r²SCAN+rVV10 gives NaSmTe2 (R-3m) (remark: 4f moments left out) a net spin moment of 0.0 μ_B/atom.
r2SCAN gives MnP-type WP (Pnma) a net spin moment of 0.0 μ_B/atom.
r2SCAN predicts that PaAl4 (Cmmm) has a net spin moment of 0.0 μ_B/atom.
r2SCAN predicts that RbPbBiF6 (Cmcm) has a net spin moment of 0.0 μ_B/atom.
r²SCAN+rVV10 predicts that PtSbS (P213) has a net spin moment of 0.0 μ_B/atom.
r2SCAN gives Zn3S2Cl2 (C2) a net spin moment of 0.0 μ_B/atom.
r2SCAN gives Zr2Ga (I4/mcm) a net spin moment of 0.0 μ_B/atom.
r²SCAN+U gives La2NiO4 (Immm) a net spin moment of 0.0 μ_B/atom.
r²SCAN+rVV10 predicts that La3TiSb5 (P63/mcm) has a net spin moment of 0.0 μ_B/atom.
r²SCAN+rVV10 predicts that cubic strontium fluoride has a net spin moment of 0.0 μ_B/atom.
r2SCAN gives CaZnO2 (R-3m) a net spin moment of 0.0 μ_B/atom.
r2SCAN predicts that Cr3AlB4 (Pmmm) (remark: the magnetic order is undecided) has a net spin moment of 0.0 μ_B/atom.
HSE06+D3 gives BiO(IO3) (bismuth oxyiodate) (Pca21) a net spin moment of 0.0 μ_B/atom.
r2SCAN gives Ca2IrTaO6 (R-3) a net spin moment of 0.0 μ_B/atom.
PBE predicts that BaRhPb (Pnma) has a net spin moment of 0.0 μ_B/atom.
r²SCAN+rVV10 predicts that Zn3S2F2 (I-4m2) has a net spin moment of 0.0 μ_B/atom.
r2SCAN gives BaMg2 (P63/mmc) a net spin moment of 0.0 μ_B/atom.
r2SCAN gives Cu3CdZnIn (R3m) a net spin moment of 0.0 μ_B/atom.
r²SCAN+U gives SrNiO3 (strontium nickelate) (C2/m) a net spin moment of 0.0 μ_B/atom.
r²SCAN+rVV10 gives Na2ScBr4F (I4/m) a net spin moment of 0.0 μ_B/atom.
r²SCAN+rVV10 predicts that Tl3AlF6 (thallium hexafluoroaluminate) (C2/m) has a net spin moment of 0.0 μ_B/atom.
r2SCAN predicts that CsInMo2O8 (P-3m1) has a net spin moment of 0.0 μ_B/atom.
vdW-DF-cx predicts that CaGeCl6 (P312) has a net spin moment of 0.0 μ_B/atom.
r²SCAN+D4 gives ThNF (thorium nitride fluoride) (R-3m) a net spin moment of 0.0 μ_B/atom.